formula & symmetry & theory & electron effective mass [m0] \\
\hline
AgCs$_{3}$F$_{4}$ & Immm & PBEsol & 0.61 \\